First-principles data

According to HSE06, Ga on Hf's site in HfZrO4 (space group Pc) (polar orthorhombic phase, Hf and Zr in alternate (001) planes, charge 0, spin 1/2, about C1 symmetry, nucleus: O with 2 Hf at 2.02 to 2.23 Å and 1 Zr at 2.17 Å, 2.61 Å from the atom with the most spin) (remark: a lower, rearranged state exists) has an oxygen-17 hyperfine interaction tensor eigenvalue closest to zero of -0.78 MHz, an intermediate-magnitude principal value of the ¹⁷O hyperfine tensor of -1.06 MHz, a largest-magnitude principal value of the ¹⁷O hyperfine tensor of -40.0 MHz and a core-polarization contribution to the ¹⁷O isotropic hyperfine coupling constant of 11.0 MHz.

At the HSE06 level, the vacancy-vacancy pair (VHf–VO) in monoclinic hafnia (charge -1, spin 1/2, on the O site with 3 Hf at a mean 2.08 Å, about C1 symmetry, nucleus: O with 3 Hf at 2.05 to 2.15 Å, 2.59 Å from the atom with the most spin) (remark: this charge is never the stable one) shows an oxygen-17 hyperfine interaction tensor eigenvalue closest to zero of -4.00 MHz, an intermediate-magnitude principal value of the ¹⁷O hyperfine tensor of -4.26 MHz, a largest-magnitude principal value of the ¹⁷O hyperfine tensor of -26.8 MHz and a core-polarization contribution to the ¹⁷O isotropic hyperfine coupling constant of 6.09 MHz.

According to HSE06, the Cu-vacancy pair (CuZn–VZn) in wurtzite zinc(II) oxide (space group P63mc, No. 186) (charge 0, spin 3/2, about C1 symmetry, nucleus: O with 1 Cu at 1.82 Å and 2 Zn at 1.95 Å, 1.82 Å from the atom with the most spin) (remark: sensitive to the k-mesh) has an oxygen-17 hyperfine interaction tensor eigenvalue closest to zero of 4.92 MHz, an intermediate-magnitude principal value of the ¹⁷O hyperfine tensor of 11.3 MHz, a largest-magnitude principal value of the ¹⁷O hyperfine tensor of -52.9 MHz and a core-polarization contribution to the ¹⁷O isotropic hyperfine coupling constant of 20.6 MHz.

According to HSE06, P on O's site in InGaZnO4 (space group P2/m) (Ga and Zn ordered in rows, charge +2, spin 1/2, on the O site with 2 Ga and 2 Zn at a mean 2.03 Å, about C1 symmetry, nucleus: O with 1 P at 1.61 Å and 1 In at 2.20 Å, 1.61 Å from the atom with the most spin) (remark: this charge is never the stable one) has an oxygen-17 hyperfine interaction tensor eigenvalue closest to zero of -2.88 MHz, an intermediate-magnitude principal value of the ¹⁷O hyperfine tensor of -3.29 MHz, a largest-magnitude principal value of the ¹⁷O hyperfine tensor of -61.2 MHz and a core-polarization contribution to the ¹⁷O isotropic hyperfine coupling constant of 15.8 MHz.

At the HSE06 level, Ti on the Zr site (TiZr) in monoclinic zirconium dioxide (space group P21/c, No. 14) (charge +2, spin 1, about C1 symmetry, nucleus: O with 3 Zr at 2.04 to 2.16 Å, 2.78 Å from the atom with the most spin) (remark: a lower, rearranged state exists) shows an oxygen-17 hyperfine interaction tensor eigenvalue closest to zero of 0.08 MHz, an intermediate-magnitude principal value of the ¹⁷O hyperfine tensor of 0.19 MHz, a largest-magnitude principal value of the ¹⁷O hyperfine tensor of -7.69 MHz and a core-polarization contribution to the ¹⁷O isotropic hyperfine coupling constant of 2.12 MHz.

According to HSE06, the Zr-vacancy pair (ZrSi–VO) in alpha-quartz silicon dioxide (charge -1, spin 1/2, about C1 symmetry, nucleus: O with 2 Si at 1.59 to 1.68 Å, 3.81 Å from the atom with the most spin) has an oxygen-17 hyperfine interaction tensor eigenvalue closest to zero of -14.2 MHz, an intermediate-magnitude principal value of the ¹⁷O hyperfine tensor of -14.9 MHz, a largest-magnitude principal value of the ¹⁷O hyperfine tensor of -19.4 MHz and a core-polarization contribution to the ¹⁷O isotropic hyperfine coupling constant of 0.70 MHz.

According to HSE06, the vacancy-vacancy pair (VO–VO) in hexagonal lanthana (space group P-3m1, No. 164) (charge +1, spin 1/2, on the O site with 6 La at a mean 2.73 Å and the O site with 4 La at a mean 2.39 Å, about Cs symmetry, nucleus: O with 6 La at 2.55 to 2.80 Å, 6.18 Å from the atom with the most spin, mean of 2 alike) has an oxygen-17 hyperfine interaction tensor eigenvalue closest to zero of -4.07 MHz, an intermediate-magnitude principal value of the ¹⁷O hyperfine tensor of -4.14 MHz, a largest-magnitude principal value of the ¹⁷O hyperfine tensor of -6.22 MHz and a core-polarization contribution to the ¹⁷O isotropic hyperfine coupling constant of 0.44 MHz.

According to HSE06, Cu on Ti's site in anatase TiO2 (space group I41/amd) (charge +2, spin 5/2, about Cs symmetry, nucleus: O with 3 Ti at 1.91 to 2.03 Å, 3.88 Å from the atom with the most spin, mean of 2 alike) (remark: a lower, rearranged state exists) has an oxygen-17 hyperfine interaction tensor eigenvalue closest to zero of -0.46 MHz, an intermediate-magnitude principal value of the ¹⁷O hyperfine tensor of -0.95 MHz, a largest-magnitude principal value of the ¹⁷O hyperfine tensor of -5.57 MHz and a core-polarization contribution to the ¹⁷O isotropic hyperfine coupling constant of 1.49 MHz.

At the HSE06 level, F on the O site (FO) in quartz-type germania (charge 0, spin 1/2, about C1 symmetry, nucleus: O with 2 Ge at 1.73 to 1.76 Å, 3.42 Å from the atom with the most spin) (remark: this charge is never the stable one) shows an oxygen-17 hyperfine interaction tensor eigenvalue closest to zero of -14.8 MHz, an intermediate-magnitude principal value of the ¹⁷O hyperfine tensor of -15.1 MHz, a largest-magnitude principal value of the ¹⁷O hyperfine tensor of -17.5 MHz and a core-polarization contribution to the ¹⁷O isotropic hyperfine coupling constant of 0.08 MHz.

At the HSE06 level, the C-vacancy pair (CAl–VAl) in α-aluminum oxide (space group R-3c, No. 167) (charge +2, spin 2, about C1 symmetry, nucleus: O with 3 Al at 1.89 to 1.98 Å, with the most spin, mean of 2 alike) (remark: the ground state is unsure) shows an oxygen-17 hyperfine interaction tensor eigenvalue closest to zero of 16.6 MHz, an intermediate-magnitude principal value of the ¹⁷O hyperfine tensor of 17.4 MHz, a largest-magnitude principal value of the ¹⁷O hyperfine tensor of -73.8 MHz and a core-polarization contribution to the ¹⁷O isotropic hyperfine coupling constant of 25.7 MHz.

According to HSE06, the F-O pair (F(i)–O(i)) in silicon-I (charge 0, spin 1/2, about Cs symmetry, nucleus: O with 2 Si at 1.61 to 1.65 Å, part of the defect, 3.42 Å from the atom with the most spin) (remark: this charge is never the stable one) has an oxygen-17 hyperfine interaction tensor eigenvalue closest to zero of -2.40 MHz, an intermediate-magnitude principal value of the ¹⁷O hyperfine tensor of -2.51 MHz, a largest-magnitude principal value of the ¹⁷O hyperfine tensor of -3.81 MHz and a core-polarization contribution to the ¹⁷O isotropic hyperfine coupling constant of 0.29 MHz.

According to HSE06, N on the O site (NO) in c-indium(III) oxide (charge +3, spin 1, about C1 symmetry, nucleus: O with 1 N at 1.26 Å and 1 In at 2.37 Å, 1.26 Å from the atom with the most spin) has an oxygen-17 hyperfine interaction tensor eigenvalue closest to zero of 26.9 MHz, an intermediate-magnitude principal value of the ¹⁷O hyperfine tensor of -47.1 MHz, a largest-magnitude principal value of the ¹⁷O hyperfine tensor of -59.9 MHz and a core-polarization contribution to the ¹⁷O isotropic hyperfine coupling constant of 43.5 MHz.

At the HSE06 level, the O-H pair (O(C)–H(i)) in 4H-silicon carbide (space group P63mc, No. 186) (4H polytype, charge 0, spin 1/2, on the quasi-cubic site of C, about C1 symmetry, nucleus: O with 2 Si at 1.64 to 1.65 Å, part of the defect, 2.61 Å from the atom with the most spin) (remark: this charge is never the stable one) shows an oxygen-17 hyperfine interaction tensor eigenvalue closest to zero of -13.7 MHz, an intermediate-magnitude principal value of the ¹⁷O hyperfine tensor of -14.9 MHz, a largest-magnitude principal value of the ¹⁷O hyperfine tensor of -36.9 MHz and a core-polarization contribution to the ¹⁷O isotropic hyperfine coupling constant of 6.03 MHz.

According to HSE06, an O self-interstitial (O(i)) in cubic yttria (charge +1, spin 1/2, about C1 symmetry, nucleus: O with 4 Y at 2.25 to 2.32 Å, 2.75 Å from the atom with the most spin) has an oxygen-17 hyperfine interaction tensor eigenvalue closest to zero of 2.34 MHz, an intermediate-magnitude principal value of the ¹⁷O hyperfine tensor of 2.72 MHz, a largest-magnitude principal value of the ¹⁷O hyperfine tensor of -8.38 MHz and a core-polarization contribution to the ¹⁷O isotropic hyperfine coupling constant of 2.85 MHz.

According to HSE06, the B-O pair (BSi–ON) in β-silicon nitride (charge -1, spin 1/2, on the N site with 3 Si at a mean 1.74 Å, about C1 symmetry, nucleus: O with 2 Si at 1.63 to 1.64 Å, part of the defect, 2.71 Å from the atom with the most spin) (remark: this charge is never the stable one) has an oxygen-17 hyperfine interaction tensor eigenvalue closest to zero of -6.91 MHz, an intermediate-magnitude principal value of the ¹⁷O hyperfine tensor of -6.96 MHz, a largest-magnitude principal value of the ¹⁷O hyperfine tensor of -8.50 MHz and a core-polarization contribution to the ¹⁷O isotropic hyperfine coupling constant of 0.10 MHz.